Simulation summary

Mg₅ZnO₆ in P6̄m2 | MGGAC | calculated band gap: 3.5 eV
PbSi₅C₆ in P4̄m2 | r²SCAN (remark: without LO-TO splitting) | highest zone-center phonon frequency: 897 cm-1
ZnGa₂S₂Te₂ in P1 | GGA-PBEsol | mean electron effective mass: 0.16 m_e
Nb₄CuAl in I422 | PBEsol+DMFT | largest lasting moment of a d shell in the paramagnet: 0.124 μB | largest instantaneous moment of a d shell: 1.768 μB | mass enhancement of the quasiparticles: 1.113